Calculated properties

Task: estimate the PBEsol result for Ca₃Sn₂GeTe₆ (P1, no. 1).
Answer: Sn–neighbour distance averaged over the 3 closest atoms 3.083 Å